## Li2ZnGeTe4 (I-42m)
rev-vdW-DF2 results
volume: 29.8 Å³ per atom

## Ca2LiNS (P4/mmm, No. 123)
GGA-PBEsol results
remark: without LO-TO splitting
highest zone-center phonon frequency: 669 cm⁻¹

## CdMgSe2 (Cm, No. 8)
revM11 results
theoretical band gap: 6.92 eV

## Mo3Co (Immm, No. 71), ε_[001] = +0.5%, uniaxial
HSE results
theoretical band gap: 0.00 eV

## ZnLaSi (P-6m2, No. 187), (0001) biaxial strain, ε = +1%
DFT-LDA results
remark: without LO-TO splitting
highest zone-center phonon frequency: 317 cm⁻¹

## PtCoBaP2 (I-4m2, No. 119), with the lattice vectors of BaCoNiP2
HSE results
remark: doubtful; without LO-TO splitting
highest zone-center phonon frequency: 357 cm⁻¹

## Zn3Te2Cl2 (I213)
GGA-PBEsol results
lowest optical phonon at the zone centre (negative if imaginary): 28.78 cm⁻¹
mean electronic relative permittivity: 6.514
long-wavelength refractive index (mean over directions): 2.552
birefringence (extraordinary less ordinary index): 0.000

## Cu2RuW (Amm2, No. 38)
r2SCAN+SOC results
theoretical band gap: 0.00 eV

## HfTi5Sb2 (P-4m2, No. 115)
DFT-LDA results
remark: doubtful: the average over energy may be far from the value at the Fermi level itself, and can even change the other way
density of states within about 0.2 eV of the Fermi level: 1.571 states/eV per atom

## CrNb3 (Immm, No. 71)
MS-PBEl results
theoretical band gap: 0.00 eV

## Pt3MgO8 (R-3m, No. 166)
HSE06+D3(BJ) results
formation energy: -0.57 eV per atom

## 3R-tungsten disulphide, ε_[11-20] = +2.4%, uniaxial
r2SCAN+D3(BJ) results
theoretical smallest direct gap: 1.821 eV
measured: unstrained WS2 (3R, R3m): smallest direct gap = 2.06 eV (77 K, A exciton transition energy, exciton binding not added)

## PtTiGe (P6_3mc, No. 186)
HSE results
bulk modulus: 156 GPa

## Ni2Pt3Co3 (Fmmm, No. 69)
DFT-LDA results
density of states within about 0.4 eV of the Fermi level: 1.385 states/eV per atom
spin polarisation near the Fermi level: -55.29 %
largest spin moment on one atom: 1.877 μB

## PdK2O3 (C2/m, No. 12)
r²SCAN results
mean electron effective mass: 2.38 electron masses

## Al4V2Hf (I4/mmm, No. 139)
HSE results
volume: 15.5 Å³ per atom

## cubic rhenium trioxide, ε_[111] = +1.5%, uniaxial
HSE results
theoretical band gap: 0.00 eV
measured: unstrained ReO3 (Pm-3m): band gap = 0 eV (metallic, no gap)

## Rb2I2BrCl (Cm), +3.38% shear strain between [001] and [010]
r²SCAN results
lowest optical phonon at the zone centre (negative if imaginary): 23.12 cm⁻¹
mean electronic relative permittivity: 3.151
long-wavelength refractive index (mean over directions): 1.775

## Ni2YSi2 (I4/mmm, No. 139), (110) biaxial strain, ε = -1%
r²SCAN results
density of states within about 0.2 eV of the Fermi level: 0.567 states/eV per atom
energy relative to the unstrained cell: 2.347 meV/atom
mean in-plane stress, positive in tension: -2.494 GPa

## Al2LaSi2 (P-3m1, No. 164), (0001) biaxial strain, ε = +1%
GGA-PBEsol results
density of states within about 0.2 eV of the Fermi level: 0.386 states/eV per atom
energy relative to the unstrained cell: 1.580 meV/atom
mean in-plane stress, positive in tension: 1.166 GPa

## ZnHgCd2S4 (R3m, No. 160)
Hartree-Fock results
theoretical band gap: 7.90 eV

## CsKLa2O4 (P-6m2)
GGA-PBEsol results
lowest optical phonon at the zone centre (negative if imaginary): 34.19 cm⁻¹
mean electronic relative permittivity: 3.990
mean lattice thermal conductivity at 300 K: 3.852 W/(m K)
lattice thermal conductivity across the c axis at 300 K: 4.805 W/(m K)
lattice thermal conductivity along the c axis at 300 K: 1.946 W/(m K)
mean lattice thermal conductivity at 300 K with a single isotope of each element: 3.859 W/(m K)

## Al2STe2 (Imm2, No. 44)
WC results
hole mass (harmonic mean over directions): 0.510 m_e

## Al4SrBaO8 (P1, No. 1)
MS0 results
remark: doubtful: the cell and its end members may not have kept one structure
energy of mixing from SrAl2O4 and BaAl2O4 in the C2 structure: 4.717 meV/atom